DFT results

Task: estimate the r2SCAN+rVV10 and r2SCAN result for Ag₂BaGeSe₄ [I222, orthorhombic].
Answer: max. thickness-shear k² 0.4 %, maximum clamped-film piezoelectric constant e_31,f 0.13 C m⁻² and maximum harvesting FOM (e_31,f)²/(ε_0ε_r) 0.1 GPa